In2Ga3P4Sb (space group Cm)
functional: DFT (LDA)
mh* (harmonic average over directions): 0.112 mₑ
mixing energy relative to In5P4Sb and Ga5P4Sb in the Cm structure: 9.524 meV per atom

SrMg5As4 (space group P-3m1, trigonal)
functional: DFT-PBEsol
mh* (harmonic average over directions): 0.199 mₑ
GH: 29.66 GPa
E_Hill: 75.16 GPa
elastic stiffness c11: 97.49 GPa
elastic stiffness c12: 43.29 GPa